Calculated properties

Task: estimate the HSE06 hybrid DFT result for H on the N site (H_N) in α-gallium nitride (neutral, H relaxed off the site, like an interstitial beside a vacancy) (remark: from a small supercell, whose images affect the defect strongly).
Answer: distance r(H–Ga) to the 4th nearest Ga (counting atoms neighbouring H or its site before relaxation) 2.76 angstrom and radial force constant for the 4th shortest H–Ga contact (counting Ga atoms neighbouring H or its unrelaxed site) 0.4 eV/Å²